Computed values

- Sc15Sb17S48 (space group No. 1), (1-10) surface plane: DFT-r2SCAN (remark: may be polar) surface energy 0.46 J/m²
- CaFe2O4-type strontium yttrium oxide: r²SCAN+rVV10 bulk modulus 123 GPa
- V3CrSr4O12 (space group No. 65): r²SCAN+U, with HSE06's ε∞ static dielectric constant 71.5
- ordered Hf0.5Ti0.5O2 (space group No. 15): DFT-r2SCAN static dielectric constant 27.3; vs experimental value: Hf0.5Ti0.5O2 (Pbcn): static permittivity 33.3 (ceramic, quenched (high) form)
- Mn2ZnAl6Sb6Te3 (space group R3): r²SCANh calculated band gap 2.12 eV
- Mo2NbTa3C2N4 (space group No. 6): DFT-r2SCAN bulk modulus 353 GPa
- Co3InSnS2 (space group R-3m): DFT-r2SCAN volume 15.4 Å³ per atom
- KNa8V3O3S9 (space group Cc): DFT-PBEsol shear modulus 11 GPa, Young's modulus 30 GPa
- SnBi2AgTlS5 (space group No. 160): DFT-r2SCAN volume 24.9 Å³ per atom
- AlSiPN4 (space group No. 11): DD-r²SCANH calculated band gap 4.90 eV
- 2H-NbLiS2 (space group No. 194): r²SCAN+rVV10 density 4.34 g/cm³, energy above competing phases -66 meV/atom, cohesive energy 5.16 eV/atom
- potassium pentavanadate (K3V5O14) (space group No. 2): DFT-r2SCAN density 2.87 g/cm³, energy above competing phases 39 meV/atom, cohesive energy 5.49 eV/atom
- Ta2AlO6 (space group No. 136): HSE06, on the structure from r²SCAN electronic permittivity 5.89
- BaMo3Te3 (space group P63/m): r²SCAN+rVV10 shear modulus 33 GPa, Young's modulus 83 GPa
- Ca4Pd (space group I4/mmm): r²SCAN, from the optical spectrum plasma energy of the free electrons 3.29 eV
- In4As3P (space group Pmm2): r²SCAN+rVV10 (remark: without LO-TO splitting) highest zone-center phonon 312 cm⁻¹
- BiBaCs (space group No. 62), (100) surface plane: DFT-r2SCAN ionization energy 2.20 eV
- Al4Ga4OsRu3 (space group No. 99), gap: HSE06, wavelength: 365, period: 100, width: 30, height: 120: r²SCAN, with independent particles film's refractive index n at 365 nm 3.99, film's extinction coefficient k at 365 nm 2.42
- Nb2Ti2Ba3KO12 (space group No. 115): DFT-r2SCAN density 5.89 g/cm³, energy above competing phases 2 meV/atom, cohesive energy 6.36 eV/atom, states at Fermi level 0.20 per eV per atom
- Mn7Ba9O20 (space group No. 15): DFT-r2SCAN magnetic moment 0.00 μB per atom
- Mn15WO32 (space group Fmmm): r²SCAN+U calculated band gap 0.00 eV
- Y3SbTe2 (space group No. 71), (105) surface plane: r²SCAN+rVV10 work function 3.04 eV
- HP-vanadyl pyrophosphate: r²SCAN+U shear modulus 66 GPa, Young's modulus 151 GPa
- Li2SrPbV2O8 (space group Pc): DFT-r2SCAN electronic permittivity by r2SCAN 3.65
- PtCoAgO4 (space group No. 74): DFT-HSE06 calculated least direct gap 2.55 eV
- NaCl-type ThGe: DFT-r2SCAN width of the hyperbolic range of photon energy 0.00 eV, chroma C* 4, lightness L* 70, redness a* 1, yellowness b* -3, least plasma energy over polarisations 1.70 eV
- Y2CaS3 (space group No. 12), (10-1) surface plane: DFT-r2SCAN work function 2.02 eV
- Lu3ScSi4O14 (space group P2), temperature: 300: Boltzmann equation in r²SCAN mean lattice thermal conductivity at 300 K by the Boltzmann equation in r2SCAN 6.47 W/(m K), lattice thermal conductivity in r2SCAN at 300 K in the worst direction 4.90 W/(m K), ratio of the best direction's lattice thermal conductivity to the worst's at 300 K by the Boltzmann equation in r2SCAN 1.53, mean width of the phonons, as a share of their frequency, at 300 K by the Boltzmann equation in r2SCAN 1.57 %, share of the lattice thermal conductivity that is tunnelling between modes at 300 K by the Boltzmann equation in r2SCAN 5.32 %
- Zr2Mo2GeC3 (space group P63/mmc): DFT-r2SCAN volume 13.0 Å³ per atom
- Hf4ScN4 (space group No. 87): r²SCAN, with independent particles film's extinction coefficient k at 365 nm 1.93, film's refractive index n at 365 nm 1.40
- Ni2ZnSeO6 (space group No. 148): r²SCAN+U density 5.75 g/cm³
- Ga2BeGeN4 (space group No. 121): DFT-r2SCAN rise of the highest Raman-active line for 1% of linear compression 25.5 cm⁻¹